DFT results

Formula	System	Functional	Remark	Result
CHC(O)CHCO on Ru(10-11)	-	RPBE//rev-vdW-DF2	the same calculation in rev-vdW-DF2 missed its lab check	ΔEf (vs. CH4(g), H2O(g), H2(g)) 5.95 eV
pristine tungsten (110) substrate	surface W atom (bonded to 10 W, and to O and C of the adsorbate; 0.1 Å above the adsorbate-free surface's top heavy atom) beside intact adsorbed CO, surface coverage 0.88 nm⁻²	r2SCAN on r2SCAN+rVV10 geometries	-	net Bader charge of the tungsten atom in the ground state 0.34 e; final-state partial charge on W from Bader analysis, including the charge of the core hole -0.22 e
(0001) face of beta-Si3N4 carrying 6.0 NH2 and 6.0 NH groups per square nanometer	etch step (*N)2(*NH)HfF + HF(g) + H2O(g) → (*N)2HfF2···*NH2 + H2O(g) (HF adding across the Hf-N back bond (to *NH), with H2O as the proton's relay; Hf in place of the reacting Si atom; the site also has a dative bond to *NH), 1.50 nm² surface cell	HSE06-D3(BJ)//r2SCAN+rVV10 with a ωB97M-V cluster correction	r2SCAN+rVV10 missed its lab check on barriers	energy barrier from the adsorbed reactants to the transition state 0.54 eV; transition-state energy relative to the separated reactants -0.69 eV; reverse activation barrier with respect to the adsorbed final state 1.39 eV; overall barrier height (greatest energy of any state above any preceding one, desorption steps included) 0.54 eV
amorphous Al2O3 with 7.2 OH groups/nm²	C atom (in C2H4O; bonded to H, O and C, and to O of the surface) of reacted MeCHO (bonded to the surface, from which H2O came loose), surface coverage 0.90 nm⁻²	PBEsol ΔSCF on r2SCAN+rVV10 geometries	one small patch, and a learned potential made the glass; the surface is metastable, as it has a lower form; other products may be lower	C 1s XPS binding energy referred to the vacuum level of the surface before adsorption and calibrated to a single measured peak 292.66 eV